DFT results

CaRuB (#129), neutral Ru self-interstitial (Ruᵢ), 24-atom supercell, elemental reference states
functional: rSCAN
remark: doubtful: it includes the strain energy of another functional's geometry
ΔEf: 1.14 eV